Calculated properties

tetragonal bismuth ferrite, +1.6% biaxial strain in the (001) plane, other dimensions held
functional: rev-vdW-DF2
remark: doubtful
harmonic mean of the directional hole effective masses: 2.881 m_e